Calculated properties

Compound; Symmetry; Case; Functional; Remark; Surface energy [J/m²]
WMo2; P-3m1; (10-10) surface, 7.6 Å film; DFT-PBE; doubtful: it includes the strain energy of another functional's geometry; 3.09
L12 Ni3Fe(1 1 1) surface; -; 6.0 Å film; DFT-PBEsol; -; 2.38
ZnSnAsSb; R3m; (11-20) surface, 4.3 Å film; BLYP; doubtful: it includes the strain energy of another functional's geometry; 0.20
PdNiGeSi(0 1 0) surface; P2_1/m; 5.2 Å film; SevenNet-0 (machine-learned potential); -; 0.98